Q: What does r2SCAN give for Nb5As4 (I4/m, No. 87)?
A: The average interband ε₂ between 800 and 2500 nm is 37.

Q: What does r2SCAN give for HfNbCu2Si4 (P4mm, No. 99)?
A: The average interband ε₂ between 800 and 2500 nm is 28.

Q: What does r2SCAN give for Y4CTe2S (P2/m, No. 10)?
A: The average interband ε₂ between 800 and 2500 nm is 9.6.

Task: estimate the r2SCAN result for Pd9AuIn2 (P4/mmm).
Answer: average interband ε₂ between 800 and 2500 nm 51

Q: What does r2SCAN give for CaLaPdGe2 (C2/m, No. 12)?
A: The average interband ε₂ between 800 and 2500 nm is 22.

Task: estimate the r2SCAN result for Sc2GeAs (Cmcm).
Answer: average interband ε₂ between 800 and 2500 nm 16

Task: estimate the r2SCAN result for La6IrPd5 (Immm, No. 71).
Answer: average interband ε₂ between 800 and 2500 nm 13

Q: What does r2SCAN give for Y11Zn4Al9 (Cmmm, No. 65)?
A: The average interband ε₂ between 800 and 2500 nm is 33.

Task: estimate the r2SCAN result for Ta4Ge2C (Pbam).
Answer: average interband ε₂ between 800 and 2500 nm 29

Task: estimate the r2SCAN result for TiCoNi2 (P4/mmm, No. 123).
Answer: average interband ε₂ between 800 and 2500 nm 29

Task: estimate the r2SCAN result for Ru2Ir (C2/m, No. 12).
Answer: average interband ε₂ between 800 and 2500 nm 46

Task: estimate the r2SCAN result for Y2Ni4CuSb3 (P-4m2, No. 115).
Answer: average interband ε₂ between 800 and 2500 nm 32

Q: What does r2SCAN give for ThWB4 (Cmmm)?
A: The average interband ε₂ between 800 and 2500 nm is 21.

Task: estimate the r2SCAN result for BaZnGa (Imm2, No. 44).
Answer: average interband ε₂ between 800 and 2500 nm 32

Task: estimate the r2SCAN result for Hf2MoAg (P4/mmm, No. 123).
Answer: average interband ε₂ between 800 and 2500 nm 28

Task: estimate the r2SCAN result for Hf2NiZn (P4/mmm).
Answer: average interband ε₂ between 800 and 2500 nm 36